Calculated properties

KSrNbVO6 [Fddd] was studied in DFT (r2SCAN), where its incompressibility equals 186 GPa.
Within r2SCAN+rVV10, Sc2TiSnO6 [P-31c] is found to have a magnetic moment per atom of 0.00 μB per atom.